{"compound": "amorphous InGaZnO4 (cooled at 270 K/ps)", "system": "O atom (neighbours Ga at 1.92 Å (which has 5 O), Zn at 1.94 Å (4 O), Zn at 2.08 Å (5 O), In at 2.36 Å (6 O)), defect-free, quenched sample 7", "method": "r2SCAN", "remark": "not checked against measurements; a learned potential made the glass", "initial-state chemical shift of the O 1s binding energy from its mean in the defect-free film [eV]": -0.22}